First-principles data

[DFT-r2SCAN] NbOsP (F4̄3m): formation energy per atom = -0.53 eV per atom